{"formula": "Zn7MgSe8", "sg": "F-43m", "case": "As(Zn) center, ordered alloy, Wyckoff position 4b, coordinated by 4 Se at an average distance of 2.47 Å", "xc": "r²SCAN with HSE06 band edges", "lowest stable charge state q [e]": -1}